Calculated properties

Within PBEsol on r2SCAN geometries, solute Al atoms in titanium diboride (TiB2) [P6/mmm] (element-rich limits at μ_i = μ_i(pure element) or where a vacancy formation energy reaches zero, other compounds neglected) (remark: the same calculation in r2SCAN missed its lab check; may not be converged with the cell's size; this route is in doubt) is found to have an activation energy for Ti-vacancy-mediated diffusion at equilibrium under Ti-rich conditions, referenced to the most stable site of 11.72 eV and an equilibrium activation energy Q for diffusion via Ti vacancies in the B-rich limit, measured from its lowest-energy site of 7.93 eV.

Within PBEsol on r2SCAN geometries, solute Si atoms in dititanium nitride (Ti2N) [P4_2/mnm] (element-rich limits at μ_i = μ_i(pure element) or where a vacancy formation energy reaches zero, other compounds neglected) (remark: the same calculation in r2SCAN missed its lab check) is found to have an activation energy for Ti-vacancy-mediated diffusion at equilibrium under Ti-rich conditions, referenced to the most stable site of 7.69 eV and an equilibrium activation energy Q for diffusion via Ti vacancies in the N-rich limit, measured from its lowest-energy site of 3.65 eV.

Solute Ag atoms in pentatitanium trisilicide (Ti5Si3) [P6_3/mcm] (element-rich limits at μ_i = μ_i(pure element) or where a vacancy formation energy reaches zero, other compounds neglected) was studied in DFT (r2SCAN) (remark: this method missed its lab check), where its activation energy for Ti-vacancy-mediated diffusion at equilibrium under Ti-rich conditions, referenced to the most stable site equals 6.63 eV and its equilibrium activation energy Q for diffusion via Ti vacancies in the Si-rich limit, measured from its lowest-energy site equals 4.13 eV.

Solute Si atoms in titanium mononitride (TiN) [Fm-3m] (element-rich limits at μ_i = μ_i(pure element) or where a vacancy formation energy reaches zero, other compounds neglected) was studied in DFT (r2SCAN) (remark: this method missed its lab check), where its activation energy for Ti-vacancy-mediated diffusion at equilibrium under Ti-rich conditions, referenced to the most stable site equals 5.54 eV, its equilibrium activation energy Q for diffusion via N vacancies in the Ti-rich limit, measured from its lowest-energy site equals 3.73 eV, its equilibrium activation energy Q for diffusion via Ti vacancies in the N-rich limit, measured from its lowest-energy site equals 3.32 eV and its activation energy for N-vacancy-mediated diffusion at equilibrium under N-rich conditions, referenced to the most stable site equals 10.37 eV.